Calculated properties

crystal	space group	system	experiment	functional	remark	result
tetragonal VLaS4	I4_1/a, No. 88	-	-	optPBE-vdW	-	θD from the mean sound velocity 246.1 K
TiTaSi	I4/mmm	-	-	DFT-PBEsol	-	mean atomic volume 16 Å3/atom
tetragonal VNi2AgS4	P-42m, No. 111	biaxially strained by +2% in the (001) plane, cell otherwise fixed	-	DFT (r2SCAN)	-	net magnetic moment μ 0.2 μB per atom
KIrS2	P63/mmc	-	-	PET-OMat-S (machine-learned potential)	-	mean atomic volume 20 Å3/atom
orthorhombic C2Cl4N3P	Cmcm, No. 63	under 0.5 GPa	-	rVV10	doubtful	electron band mass 3.28 m_e
orthorhombic IrCoLa	Imma, No. 74	under 5 GPa	-	MACE-MPA-0 (machine-learned potential)	-	lowest zone-center optical phonon frequency (negative if imaginary) 69.96 1/cm
hexagonal Mn3GeSn2	P6/mmm, No. 191	AFM stacking of FM (0001) layers	-	DFT (r2SCAN)	-	lattice parameter a 5.213 Å; lattice constant c 4.655 Å; D_calc 7.197 g/cc; average nearest-neighbor distance 2.662 Å
tetragonal In5AsSb4	I-4, No. 82	-	-	DFT (r2SCAN)	-	Hill-averaged shear modulus GH 22.97 GPa; Young's modulus (Voigt–Reuss–Hill average) 58.92 GPa; elastic modulus C11 70.95 GPa; elastic modulus C12 29.53 GPa; elastic modulus C13 34.84 GPa; elastic modulus C33 65.85 GPa
hexagonal PbCuLa3S7	P6_3, No. 173	-	-	r²SCAN+SOC	doubtful: it includes the strain energy of another functional's geometry	E_f -1.7 eV atom⁻¹
tetragonal Ni2PtCoMn2	P4mm, No. 99	-	-	DFT-PBEsol	-	compression modulus 174 GPa
RbNaZnS2	C2/c	-	-	DFT-PBEsol	-	electron band mass 0.26 m_e
Ti3VC4	Cmmm	-	-	DFT (r2SCAN)	-	calculated band-gap energy 0.0 eV
monoclinic AlMg2	C2/c, No. 15	-	-	DFT (LDA)	-	near-Fermi-level density of states (DOS, window half-width ≈ 0.2 eV) 0.435 states/eV per atom
monoclinic HgCu2GeSeTe3	Cm, No. 8	(001) in-plane biaxial strain of -1.2%	-	DFT (r2SCAN)	-	near-Fermi-level density of states (DOS, window half-width ≈ 0.2 eV) 0.054 states/eV per atom; E_strain 1.588 meV/atom; average of the two in-plane principal stresses (tension taken as positive) -0.756 GPa
monoclinic Li3NbO4 (trilithium niobate)	C2/m, No. 12	-	-	DFT-PBEsol	-	calculated band-gap energy 2.4 eV
trigonal W2MoSe3Te3	P3m1, No. 156	under 2 GPa	-	r²SCAN-L	-	near-Fermi-level density of states (DOS, window half-width ≈ 0.2 eV) 0.362 states/eV per atom
cubic Pt7Cr	Fm-3m, No. 225	-	-	DFT-PBEsol	-	compression modulus 271 GPa
scheelite-type calcium molybdenum oxide	I4_1/a, No. 88	-	-	vdW-DF2	-	electron band mass 2.62 m_e
tetragonal CdRbCl2Br	P4/mmm, No. 123	+2% strain applied along the [001] axis	-	hybrid DFT (HSE06)	-	mean atomic volume 31 Å3/atom
orthorhombic In3AgAu3Sb2	C222, No. 21	-	-	hybrid DFT (HSE06)	-	calculated band-gap energy 0.0 eV
cubic Kr (krypton)	Im-3m, No. 229	-	Kr (solid): band gap = 11.6 eV (direct)	HSE06+D3	-	calculated band-gap energy 8.6 eV
orthorhombic FeNb2Ta3	Cmmm, No. 65	AFM stacking of FM (110) layers	-	hybrid DFT (HSE06)	-	calculated band-gap energy 0.0 eV
tetragonal ZnAuAs	P4/nmm, No. 129	-	-	DFT (r2SCAN)	-	calculated band-gap energy 0.0 eV
tetragonal SnPb2SiP4	I-4, No. 82	-	-	DFT (r2SCAN)	doubtful: the cell is unstable against strain in DFT	elastic modulus C11 114.2 GPa; elastic modulus C12 57.42 GPa; elastic modulus C13 40.06 GPa; elastic modulus C33 35.92 GPa; elastic modulus C44 20.69 GPa